| formula | symmetry | case | theory | remark | D(E) averaged from about 0.4 eV below to about 0.4 eV above EF [states/eV per atom] |
|---|---|---|---|---|---|
| orthorhombic diplatinum silicide | Pnma | - | PBE | - | 0.145 |
| trigonal Ba₃P | P-31m | Sr atom occupying a Ba lattice site (Sr(Ba)), 1 out of 18 | r²SCAN+SOC | - | 1.060 |
| hexagonal ordered Hf₀.₉Zr₀.₁ | P-6m2 | neutral Hf vacancy (V(Hf)) (site 5 of 5), periodic cell with 40 atoms | PBE | - | 0.938 |
| hexagonal MoTaS₄ | P-6m2 | As atom occupying a S lattice site (As(S)) (next to 3 Mo), 1 out of 36 | PBE+D3(BJ) | doubtful | 0.395 |
| tetragonal ThSbSe | P4/nmm | neutral Sb vacancy (V(Sb)), periodic cell with 24 atoms | PBEsol | - | 0.581 |
| monoclinic ordered Hf₀.₂₅Zr₀.₅Ti₀.₂₅Si₂ | Cm | neutral Ti antisite on the Si site (Ti(Si)) (site 3 of 6), periodic cell with 24 atoms | PBE | - | 0.407 |
| rhombohedral GaAlAsBi | R3m | neutral Ga antisite on the As site (Ga(As)), periodic cell with 28 atoms | PBE+D3 | - | 0.209 |
| rhombohedral ordered In₃Te₃.₇₅Se₀.₂₅ | R3m | - | r²SCAN+D3(BJ) | - | 0.220 |
| rhombohedral Ta₂NbTi₂C₅ | R3m | B atom occupying a C lattice site (B(C)) (next to 3 Nb and 3 Ta), 6.67% B substitution | PBE | - | 0.295 |
| fcc platinum | - | - | PBEsol | doubtful | 1.499 |
| Ti3Ni4 | R-3 | - | r2SCAN | doubtful: the average over energy may be far from the value at the Fermi level itself, and can even change the other way | 0.804 |
| tetragonal AISe | P4/nmm | neutral In antisite on the Ag site (In(Ag)), periodic cell with 32 atoms | r2SCAN | - | 0.256 |
| hexagonal AlTi₄GeC₂ | P-6m2 | In atom occupying a Ge lattice site (In(Ge)), 1 out of 4 | WC | - | 0.363 |
| tantalum disulphide | - | two-dimensional (2D) nanosheet | PBE | - | 0.460 |
| NbW4 | I4/mmm | neutral W vacancy (next to 8 W), 25-atom cell | SCAN | - | 0.542 |
| tetragonal W₃Ge₂Si₄ | I4/mmm | Al atom occupying a Ge lattice site (Al(Ge)), 25% Al substitution | PBEsol | doubtful | 0.224 |